Compound & Case & Functional & Length of the shortest adsorbate-to-surface N-Zr bond [Å] & Largest C-N bond length change upon adsorption [Å] & Largest C-H bond length change upon adsorption [Å] & Largest adsorption-induced change in C-C bond length [Å] \\
\hline
NEt3 adsorbed on hydroxylated monoclinic ZrO2(-111), with 4.5 bridging OH per nm² & 0.75 intact molecules per nm² & r²SCAN+rVV10 & 2.81 & 0.020 & -0.016 & -0.010 \\